- Mg3Nb6O11 in P-3m1: HSE06 calculated bandgap 1.23 eV
- Nb2CdMg2Li4S9 in C2/m: r²SCAN calculated bandgap 0.40 eV
- K5Ti2F13 in Cm: HSE06 calculated bandgap 4.90 eV
- V4CP2 in Pbam: r²SCAN calculated bandgap 0.00 eV
- CuTiO5Te in P2_1/c: r2SCAN+rVV10 calculated bandgap 1.40 eV
- MoBaS3 in C2/m: r²SCAN calculated bandgap 0.29 eV
- Mg2Cd5FeSn4O16 in P1: r2SCAN+U calculated bandgap 0.07 eV
- ZrIBr in R3m: r2SCAN+D4 calculated bandgap 0.79 eV
- RuMnO4 in P2_1/c: r2SCAN+U calculated bandgap 0.46 eV
- RuLa2NaO6 in P2_1/c: HSE06 calculated bandgap 2.73 eV
- Sc2GeSe4 in Fd-3m: r2SCAN+rVV10 calculated bandgap 0.82 eV
- TaNaN2 in R-3m: HSE06 calculated bandgap 2.25 eV
- GaSc3O4 in R3: r²SCAN calculated bandgap 0.00 eV
- V2NbCrLi2O8 in C2/c: r2SCAN+U calculated bandgap 1.10 eV
- RhScNiO5 in Cc: HSE06 calculated bandgap 1.05 eV
- YGa3O6 in P2/c: r²SCAN calculated bandgap 3.31 eV
- GeSi2O2 in P4_2/mcm: r²SCAN calculated bandgap 1.20 eV
- Na6Cd2O2(O2)3 in P-6m2: GW (G0W0 from HSE06) calculated bandgap 3.64 eV
- Al3Mg3N5 in Pc: HSE06 calculated bandgap 3.52 eV
- In2Pt5Ba in Cmc2_1: r²SCAN calculated bandgap 0.00 eV
- MoZr2CuN4 in P-1: r²SCAN calculated bandgap 0.00 eV
- cubic BAs in F-43m: r2SCAN+rVV10 calculated bandgap 1.33 eV; vs observed: band gap 1.82 eV (zincblende)
- B4N4Se3 in P2: HSE06 calculated bandgap 2.56 eV
- GaGe2Sb in I-42d: r2SCAN+rVV10 (remark: without spin-orbit coupling) calculated bandgap 0.06 eV
- MoN6 in P-3m1: PBEsol calculated bandgap 0.00 eV
- NbCu2LiS4 in I-4: HSE06 calculated bandgap 2.98 eV
- K3TlAg4F16 in P422: HSE06 calculated bandgap 0.00 eV
- Co2FeMo6B6 in Immm: r²SCAN calculated bandgap 0.00 eV
- MoLa2SrO7 in P2_1/c: HSE06 calculated bandgap 3.90 eV
- MnFr4Cl6 in R-3c: r2SCAN+U+rVV10 calculated bandgap 3.95 eV
- Li4CrSi5N10 in Cm: GW (G0W0 from r2SCAN) calculated bandgap 2.90 eV
- MnPtGa in F-43m: r²SCAN calculated bandgap 0.00 eV